DFT results

r2SCAN predicts that Li2 N2 Ti1 (P3̄m1) has a formation energy of -1.21 eV per atom. r²SCAN+rVV10 predicts that TlCuThTeSe2 (Cmcm) has a formation energy of -1.09 eV per atom. r2SCAN gives W3P (I-42m) a formation energy of -0.11 eV per atom. rev-vdW-DF2 predicts that Cl1 K1 O6 P4 (P6/mmm) has a formation energy of -1.70 eV per atom. r2SCAN gives Al2 Ge2 Na1 (P3̄m1) a formation energy of -0.12 eV per atom. r²SCAN+rVV10 predicts that cubic Rb2GeF6 (Fm-3m) has a formation energy of -3.04 eV per atom. LDA gives KCaRhH6 (F-43m) a formation energy of -0.61 eV per atom. PBE gives Sc1 Sn1 Zr2 (P4/mmm) a formation energy of -0.38 eV per atom. r²SCAN+rVV10 predicts that KLi2LaCl6 (P312) has a formation energy of -2.40 eV per atom. r2SCAN gives MnHfN2 (I41/amd) a formation energy of -1.33 eV per atom. r2SCAN predicts that Fe1 S1 Se1 (P2₁3) has a formation energy of -0.37 eV per atom. r2SCAN gives O4 Sn1 Sr2 (Cmce) a formation energy of -2.64 eV per atom.